Computed values

Formula & Space group & Case & Method & Remark & Result \\
\hline
Sc2FePt & - & (110) film, about 11 Å thick, with Ru for the outermost Fe & PBEsol & doubtful & D(E) averaged from about 0.2 eV below to about 0.2 eV above E$_F$ 0.744 states/eV per atom \\
Cr3AgO8 & P-1 & Mn substituting for Cr (6-fold site), 1 in 9 & PBEsol & doubtful: it relaxed to a cell whose proportions differ from the given one's by over 8% & net spin magnetization integrated over the cell 9.722 μ_B; largest local magnetic moment (spin contribution) 2.822 μ_B \\